formula & theory & remark & H(TS) − H(separated reactants) at 298 K on the singlet (S = 0) surface [kJ/mol] \\
\hline
the gas-phase protolysis Ru(C2H5)Cp(CO)2 + CH3CH2OH → Ru(CH3CH2O)Cp(CO)2 + C2H6 & r²SCAN-D4//ωB97X-D3(BJ) & the same calculation in ωB97M-V missed its lab check on activation energies & 173.7 \\
gas-phase protolysis MoHCp(CO)3 + CH3OH → MoH(CH3O)(CO)3 + CpH & PBE0-D3(BJ)//ωB97X-D3(BJ) (ωB97X-V for some structures) & the same calculation in ωB97M-V missed its lab check on activation energies; the saddle lies below the separated products & 134.8 \\